HSE06 run on β-Ga2O3 in C2/m, Cl on O's site next to Li on Ga's site, charge +1, spin 1, on the Ga site with 4 O at a mean 1.84 Å and the O site with 3 Ga at a mean 1.91 Å, about Cs symmetry, nucleus: Li with 3 O at 1.78 to 1.84 Å and 1 Cl at 2.24 Å, part of the defect, 1.84 Å from the atom with the most spin finished: smallest-magnitude principal value of the ⁷Li hyperfine tensor = -0.22 MHz, A(⁷Li) principal value (middle in magnitude) = -5.38 MHz, ⁷Li A-tensor eigenvalue with the largest absolute value = -6.74 MHz
HSE06 run on gallium monophosphide, Li_Ga, charge -1, spin 1/2, about C3v symmetry, nucleus: Li with 4 P at 2.33 to 2.54 Å, part of the defect, 2.54 Å from the atom with the most spin finished: smallest-magnitude principal value of the ⁷Li hyperfine tensor = 1.06 MHz, A(⁷Li) principal value (middle in magnitude) = -5.67 MHz, ⁷Li A-tensor eigenvalue with the largest absolute value = -5.67 MHz
HSE06 run on zinc monoxide, Li_Zn-Na_Zn pair, charge -1, spin 1/2, about C1 symmetry, nucleus: Li with 4 O at 1.92 to 2.04 Å, part of the defect, 2.04 Å from the atom with the most spin finished: smallest-magnitude principal value of the ⁷Li hyperfine tensor = 2.09 MHz, A(⁷Li) principal value (middle in magnitude) = -5.62 MHz, ⁷Li A-tensor eigenvalue with the largest absolute value = -6.60 MHz
HSE06 run on monoclinic hafnium(IV) oxide, La_Hf-Li_i pair, charge +1, spin 1/2, about C1 symmetry, nucleus: Li with 4 O at 1.83 to 2.02 Å and 3 Hf at 2.58 to 2.75 Å, part of the defect, 2.8 Å from the atom with the most spin finished: smallest-magnitude principal value of the ⁷Li hyperfine tensor = 1.41 MHz, A(⁷Li) principal value (middle in magnitude) = -2.42 MHz, ⁷Li A-tensor eigenvalue with the largest absolute value = -3.58 MHz